Calculated properties

Crystal; System; Method; Remark; Residual resistivity [μΩ-cm]
amorphous phase of W2N; liquid-quenched, without atomic vibrations; LDA + Kubo-Greenwood on PBEsol geometries; "the same calculation in r2SCAN missed its lab check on glasses; a learned potential made the glass"; 176